DFT results

At the HSE06 level, P21/c HfO2 with 3.12% of the cations replaced by Al and 3.12% by P (zero external stress, random alloy modelled by one Hf30AlPO64 SQS) (remark: not checked against measurements) shows a mean high-frequency relative permittivity of 4.18. According to r2SCAN+rVV10, t-HfO2:Y (P42/nmc) with 12.5% Y on the cation sublattice and 3.12% charge-compensating V_O on the O sublattice (in-plane lattice fixed to the polar phase's (111) plane at -2% biaxial strain, most stable orientation of this phase, one Hf28Y4O62 special quasirandom structure) (remark: not checked against measurements; the tetragonal cell is distorted, and is tetragonal only on average) has a mean high-frequency relative permittivity of 4.64. At the r²SCAN level, Pca21 HfO2 with S replacing 6.25% of the anions (Hf32O60S4 cell at its equilibrium lattice parameters) (remark: not checked against measurements) shows a mean high-frequency relative permittivity of 5.12. At the LDA level, the polar Pca2₁ phase of HfO2 with 3.12 cat.% La and 3.12 cat.% V (zero external stress, random alloy modelled by one Hf30LaVO64 SQS) (remark: not checked against measurements) shows a mean high-frequency relative permittivity of 5.34. At the HSE06 level, P21/c Hf0.5Zr0.5O2 with 3.12% of the cations replaced by Ba and 6.25% by Ta (zero external stress, random alloy modelled by one Zr15Hf14Ta2BaO64 SQS) (remark: not checked against measurements) shows a mean high-frequency relative permittivity of 4.44. According to r2SCAN+rVV10, polar orthorhombic (Pca21) Hf0.75Zr0.25O2 with Ca on 3.12% of the cation sites and compensating vacancies on 1.56% of the O sites (stress-free, one quasi-random Hf23Zr8CaO63 cell) (remark: not checked against measurements) has a mean high-frequency relative permittivity of 4.75. According to LDA, tetragonal (P42/nmc) HfO2 with Ba on 6.25% of the cation sites and Ta on 12.5% of the cation sites (stress-free, one quasi-random Hf26Ta4Ba2O64 cell) (remark: not checked against measurements; the tetragonal cell is distorted, and is tetragonal only on average; the atoms moved further after the cell was relaxed, which leaves some stress) has a mean high-frequency relative permittivity of 5.29. At the r2SCAN+rVV10 level, tetragonal P42/nmc ZrO2 with Ga and V substituting 9.38% and 9.38% of the cations, respectively (zero external stress, random alloy modelled by one Zr26Ga3V3O64 SQS) (remark: not checked against measurements; the tetragonal cell is distorted, and is tetragonal only on average) shows a mean high-frequency relative permittivity of 5.17. According to LDA, t-Hf0.75Zr0.25O2:Mg (P42/nmc) with 3.12% Mg on the cation sublattice and 1.56% charge-compensating V_O on the O sublattice (zero external stress, random alloy modelled by one Hf23Zr8MgO63 SQS) (remark: not checked against measurements) has a mean high-frequency relative permittivity of 5.24. According to r2SCAN+rVV10, t-phase ZrO2 (space group P42/nmc) with 6.25 cation% Sn (in-plane lattice fixed to the polar phase's (001) plane at 0% biaxial strain, most stable orientation of this phase, one Zr30Sn2O64 special quasirandom structure) (remark: not checked against measurements) has a mean high-frequency relative permittivity of 5.03.